| crystal | space group | theory | mean phonon frequency (Mn) [cm-1] | mean phonon frequency (In) [cm-1] | mean phonon frequency (Cr) [cm-1] | mean phonon frequency (O) [cm-1] |
|---|---|---|---|---|---|---|
| MnInCrO4 | Imma | r2SCAN+U | 196 | 182 | 309 | 446 |